DFT results

Formula & Case & Method & Remark & Fe-B bond length (2 nearest B atoms) [Å] & Fe–B bond-stretching force constant (2 nearest B neighbours) [eV/Å²] & Fe–B distance (3rd nearest B atom) [Å] & Fe–B bond-stretching force constant k (3rd closest B atom) [eV/Å²] & 4th shortest Fe–B interatomic distance [Å] & Fe–B stretching force constant for the 4th nearest B atom [eV/Å²] \\
\hline
cubic boron arsenide & Fe in an interstitial position, charge +1, 3 unpaired electrons & HSE & its small supercell probably lowers the symmetry; rough, as its electronic state depends on the k-points & 2.11 & 4.4 & 2.14 & 3.6 & 2.15 & 5.6 \\